RPBE on r2SCAN geometries run on Na on Zr's site in amorphous Ni50Zr50, mean over sites (remark: not checked against measurements; a learned potential made the glass; only 1 site gave a value; sites were chosen for an easy hop of the host's atom) finished: E_b(solute–V_Zr), neighbouring pair, positive for attraction = 0.17 eV, hopping barrier to a neighbouring vacant Zr site = 0.10 eV
r²SCAN run on Ge_Zr in a-Ru₅₀Zr₅₀, site-averaged (remark: not checked against measurements; a learned potential made the glass; only 1 site gave a value; sites were chosen for an easy hop of the host's atom) finished: E_b(solute–V_Zr), neighbouring pair, positive for attraction = 0.09 eV, hopping barrier to a neighbouring vacant Zr site = 0.22 eV
r²SCAN run on Sb_Zr in a-Cu₅₀Zr₅₀, site-averaged (remark: not checked against measurements; a learned potential made the glass; only 1 site gave a value; sites were chosen for an easy hop of the host's atom) finished: E_b(solute–V_Zr), neighbouring pair, positive for attraction = 0.17 eV, hopping barrier to a neighbouring vacant Zr site = 0.47 eV
r²SCAN run on Re_Zr in a-Ru₅₀Zr₅₀, site-averaged (remark: not checked against measurements; a learned potential made the glass; only 1 site gave a value; sites were chosen for an easy hop of the host's atom) finished: E_b(solute–V_Zr), neighbouring pair, positive for attraction = -0.08 eV, hopping barrier to a neighbouring vacant Zr site = 0.81 eV